r2SCAN+rVV10 gives a neutral vacancy on the Ta sublattice (V$_{\mathrm{Ta}}$) (site 2 of 2) in TaC (tantalum monocarbide) [P6$_{3}$mc] (32-atom cell, Ta-rich) (remark: doubtful: it includes the strain energy of another functional's geometry) an energy of formation of 4.30 eV.

PBEsol predicts that a neutral vacancy on the Si sublattice (V$_{\mathrm{Si}}$) (site 3 of 7) in GeSi$_{7}$ [P3m1] (32-atom cell, Ge-rich) (remark: doubtful: the cell, or its vacuum, may be too small for this result) has an energy of formation of 2.62 eV.

rev-vdW-DF2 predicts that a neutral Sb vacancy (site 1 of 2) in GeSb2SeTe3 [R3m] (28-atom cell, from the pure elements) has an energy of formation of 1.49 eV.

PBE predicts that a neutral S vacancy in MgGeCS [Pmm2] (32-atom cell, from the pure elements) (remark: doubtful: it includes the strain energy of another functional's geometry) has an energy of formation of 2.26 eV.